Simulation summary

PBEsol gives monoclinic TaNi2PO7 [Cm, no. 8] (remark: not the ground state; doubtful) an electron effective mass m* of 2.01 m₀.
PBEsol gives rhombohedral Be5STe4 [R3m, no. 160] an electron effective mass m* of 0.38 m₀.
MS-PBEl predicts that RaAuSF [P4/nmm] has an electron effective mass m* of 0.27 m₀.
r2SCAN+D4 predicts that rhombohedral As2SSe2 [R-3m, no. 166] has an electron effective mass m* of 0.15 m₀.
GAM predicts that monoclinic IrSiTe [P21/c, no. 14] has an electron effective mass m* of 0.81 m₀.
HSE06 gives tetragonal TlBa2O3Br [P4/nmm, no. 129] an electron effective mass m* of 0.28 m₀.
optB86b-vdW predicts that Pt2P3N [P21] (remark: doubtful: the gap is so narrow that the bands may be inverted) has an electron effective mass m* of 0.46 m₀.
PBEsol predicts that monoclinic ScPS2 [Cm, no. 8] has an electron effective mass m* of 0.44 m₀.
HLE17 gives monoclinic Mg3PbTeSSe2 [Cm, no. 8] an electron effective mass m* of 0.95 m₀.
r2SCAN predicts that rhombohedral AgYNa2Br6 [R3, no. 146] has an electron effective mass m* of 0.57 m₀.
TPSS gives monoclinic Zn2CdRbCsO4 [Cm, no. 8] an electron effective mass m* of 0.32 m₀.
HSE06 gives monoclinic Tl3Bi3Se2STe3 [Cm, no. 8] an electron effective mass m* of 0.13 m₀.
HISS+SOC gives trigonal Zn2Cd4Se5Te [P3m1, no. 156] an electron effective mass m* of 0.13 m₀.
mTASK predicts that tetragonal tristrontium aluminate (Sr3Al2O6) [I4/mmm, no. 139] (remark: doubtful) has an electron effective mass m* of 1.15 m₀.
BEEF-vdW predicts that orthorhombic Cd4Mg2S5Se [Pmm2, no. 25] (remark: doubtful) has an electron effective mass m* of 0.25 m₀.
OFR2 predicts that orthorhombic Ca2BaF6 [Immm, no. 71] has an electron effective mass m* of 0.54 m₀.